Formula & Symmetry & System & Functional & Remark & Result & experiment \\
\hline
Fe2Pt5Ni7 & P4/mmm & Zn substituting for Ni (site 3 of 4), 14.3% Zn & DFT (r2SCAN) & - & near-Fermi-level density of states (DOS, window half-width ≈ 0.4 eV) 0.790 states/eV per atom; spin polarisation in the vicinity of the Fermi level -58.30 %; total magnetic moment per cell 12.43 μB; highest spin moment of any atom 3.162 μB & - \\
(100)-oriented NaIBr$_3$ surface & P$\bar{1}$, no. 2 & t$_{film}$ = 11.1 Å & DFT (r2SCAN) & doubtful: it includes the strain energy of another functional's geometry & surface energy γ 0.1 J/m^2 & - \\
Y2NiAl8 & P4/mmm & neutral Al vacancy (site 2 of 3), 33-atom cell, from the pure elements & PET-OMat-S (machine-learned potential) & - & formation enthalpy 1.5 eV & - \\
MgRh2In & P4/mmm & neutral Mg vacancy, 32-atom cell, from the pure elements & r²SCAN+SOC & doubtful: it includes the strain energy of another functional's geometry & formation enthalpy 3.5 eV & - \\
MgSc$_2$Pd$_4$Sn intermetallic & R$\bar{3}$m, no. 166 & - & DFT-PBEsol & - & near-Fermi-level density of states (DOS, window half-width ≈ 0.4 eV) 0.464 states/eV per atom & - \\
Fe4Pt3Cu2 & C2/m & - & EAM (force field) & - & bulk elastic modulus 174 GPa & - \\
Pt$_7$Cu intermetallic & Fm$\bar{3}$m, no. 225 & Bi$_{\mathrm{Cu}}$, 1 out of 4 & PET-OMat-S (machine-learned potential) & - & ΔE$_{sub}$ 0.5 eV & - \\
NbV$_2$Cr$_{21}$ intermetallic & C2/m, no. 12 & - & MACE-MPA-0 (machine-learned potential) & - & shear modulus (VRH average) 108.5 GPa; Hill-averaged Young's modulus 280.9 GPa; maximum zone-centre phonon frequency ω$_{max}$ of the modelled cell 344.1 cm⁻¹; mixing enthalpy with respect to P4/mmm VCr$_7$ and P4/mmm NbCr$_7$ 1.959 meV per atom; Poisson's ratio (Voigt–Reuss–Hill average) 0.294; polycrystalline longitudinal sound velocity 7.154 km s⁻¹ & - \\
VP$_2$O$_7$ & P1, no. 1 & Cl$_{\mathrm{O}}$ (site 2 of 4), 1 out of 28 & optB88-vdW & doubtful & calculated largest gap near E$_F$ 2.147 eV & - \\
B1 MgSe & - & Mn$_{\mathrm{Mg}}$, 1 out of 27 & LDA+U & - & calculated largest gap near E$_F$ 1.526 eV; calculated energy separation between the highest filled and lowest empty states 1.526 eV & undoped MgSe (zinc blende, F-43m): band gap = 4.05 eV (300 K) \\
Ga$_2$S$_2$Te & I4$_1$md, no. 109 & O$_{\mathrm{S}}$, 1 out of 16 & M08-SO & - & calculated largest gap near E$_F$ 4.996 eV; calculated energy separation between the highest filled and lowest empty states 4.996 eV & - \\
Sr$_2$ZnAsBi & P2$_1$/m, no. 11 & neutral Zn$_{\mathrm{Bi}}$, pure-element reservoirs, 30-atom supercell & DFT-PBEsol & doubtful: it relaxed to a cell whose proportions differ from the given one's by over 8% & formation enthalpy 2.2 eV & - \\
Ca$_4$ZrPd$_5$ intermetallic & P4/mmm, no. 123 & (101) surface, t$_{film}$ = 10.1 Å & mBEEF & - & near-Fermi-level density of states (DOS, window half-width ≈ 0.2 eV) 0.615 states/eV per atom & - \\
Zr6C3N2 & C2/m & (110) surface, 14.1 Å film & r²SCAN+D3(BJ) & - & surface energy γ 2.9 J/m^2 & - \\
Ca$_8$AuBi$_5$ intermetallic & I$\bar{4}$, no. 82 & neutral Ca$_{\mathrm{Bi}}$ (site 2 of 2), pure-element reservoirs, 28-atom supercell & hybrid DFT (HSE06) & doubtful: it includes the strain energy of another functional's geometry & formation enthalpy 3.6 eV & - \\
AlSI & Pmn2$_1$, no. 31 & - & DD-PBE0 & - & calculated E$_g$ 2.9 eV & - \\